Calculated properties

At the transition-state theory on rev-vdW-DF2//r2SCAN+rVV10 (no better than guessing on published processes) level, the initial uptake of HfCl4 after the inhibitor butylphosphonic acid (100 Pa; a layer with a one-molecule gap in each cell wherever it stays) on bare C54-TiSi2(001) surface relative to amorphous SiO2 (OH density 4.1 nm⁻²) (precursor pressure at the surface 10 Pa) (remark: this method missed its lab check on sticking probabilities; first steps on ideal surfaces, not a film's selectivity; one patch of a glass that a learned potential made; the slab has a lower form; this approach missed its lab check on selectivity; uptake on SiO2 may be too high; uptake on TiSi2(001) is rough) shows a log₁₀ of the uptake-rate ratio of TiSi2(001) to SiO2 at 150 °C of 0.0.